First-principles data

MoHfO4 (Cmmm), P = 8 GPa
functional: HSE06
net moment: 0.3 μB per atom